Calculated properties

When Co₃ErSi₂ (Imma, orthorhombic) is calculated with DFT-r2SCAN (remark: 4f levels left out), the theoretical energy band gap is 0.00 eV.
When SnIn₂ZnN₄ (Pc, monoclinic) is calculated with r2SCAN+rVV10, the E_f is -0.15 eV/atom.
We ran r2SCAN+rVV10 on ordered Hf₀.₅Zr₀.₅Se₂ (P-3m1, trigonal) and found that its net magnetic moment μ is 0.00 μ_B/atom.
We ran DFT-r2SCAN on a Ga₂₄Pt₉La₄(112) slab (C2/m, monoclinic) and found that its vacuum work function is 3.80 eV.
We ran DFT-HSE06 on Gd2CrMo2O12 (Pba2) and found that its theoretical energy band gap is 4.06 eV.
When Ga₂Cu₉Pt₄Ir (P4/mmm, tetragonal) is calculated with DFT-HSE06, the theoretical energy band gap is 0.00 eV.
We ran r2SCAN+rVV10 on vanadium disulfide (P3, trigonal) and found that its average volume per atom is 18.3 Å³/atom.
When Cu₁₆AgLa₇O₃₂ (P2, monoclinic) is calculated with r2SCAN+U, the E_f is -1.69 eV/atom.
We ran DFT-r2SCAN on an IrGe₄(10-11) slab (P3₁21, trigonal) (slab: large) and found that its meta-GGA (r2SCAN) adsorption energy for *H is -0.47 eV, its r²SCAN adsorption energy of OOH is 2.84 eV and its ΔE(H*) − ΔE(OOH*) computed with r2SCAN is -3.31 eV.
We ran DFT-r2SCAN on AgCd2GaO4 (I-42m) and found that its theoretical energy band gap is 0.00 eV.
We ran r2SCAN0 on In₈Sc₇LaF₄₈ (R3, rhombohedral) and found that its E_f is -3.65 eV/atom.
When ordered BeSe₀.₇₅S₀.₂₅ (Pmn2₁, orthorhombic) is calculated with DFT-HSE06, the theoretical minimum vertical gap between the valence and conduction bands is 4.39 eV.
When Li2Sr4(O2)5 (P21/c) is calculated with DFT-r2SCAN, the D_calc is 4.10 g/cm3, the E_compound − E_competing phases is 30 meV/atom and the cohesion energy is 4.35 eV/atom.
When ordered Bi₂Se₂.₅S₀.₅ (C2/m, monoclinic) is calculated with HSEsol, the theoretical minimum vertical gap between the valence and conduction bands is 0.69 eV, the D_calc is 7.10 g/cm3 and the E_compound − E_competing phases is 80 meV/atom.
When Bi₂Ba₇KSbTe₃ (P2₁/m, monoclinic) is calculated with r2SCAN+rVV10, the modulus of rigidity is 12 GPa and the elastic modulus is 31 GPa.
When Lu₄CaNaRbO₈ (P2/c, monoclinic) is calculated with DFT-r2SCAN, the average volume per atom is 15.8 Å³/atom.
We ran DFT-r2SCAN on Pt₁₇Co₁₂ (I-43m, cubic) and found that its average volume per atom is 13.7 Å³/atom.
We ran r2SCAN+rVV10 on Pa₃CsO₂N₄ (P4/mmm, tetragonal) and found that its D_calc is 7.94 g/cm3 and its cohesion energy is 6.84 eV/atom.
When Be₃BaNaAs₃ (P4/nmm, tetragonal) is calculated with r2SCAN+rVV10, the net magnetic moment μ is 0.00 μ_B/atom.
When the Hᵢ defect in indium(I) chloride (Cmcm, orthorhombic) is calculated with the study of a defect (r2SCAN+rVV10, against HSE06's band edges), the ΔEf of the defect at midgap under optimal growth conditions for its formation is 1.36 eV.
When PaNaO₃ (R3c, rhombohedral) is calculated with r2SCAN+rVV10, the modulus of rigidity is 54 GPa and the elastic modulus is 139 GPa.
When MgMo2O4 (Fd-3m) is calculated with r2SCAN+U, the net magnetic moment μ is 0.00 μ_B/atom.
We ran DFT-r2SCAN on Co₂Sc (P6₃/mmc, hexagonal) (without spin polarization) and found that its K0 is 176 GPa.
We ran r2SCAN+rVV10 on Ti₉GeAs₈ (P-6m2, hexagonal) and found that its D_calc is 5.81 g/cm3, its E_compound − E_competing phases is 24 meV/atom, its cohesion energy is 5.06 eV/atom and its density of states at the Fermi energy is 0.72 per eV per atom.